Simulation summary

bixbyite-phase In$_2$O$_3$(111) after hydroxylation, with 3.4 OH/nm² in bridging positions, surface In atom (bonded to 5 O; 1.7 Å below the surface's top heavy atom; one of 3 alike)
functional: r²SCAN+rVV10
shortest bond length In-O: 2.07 Å
longest bond length In-O: 2.22 Å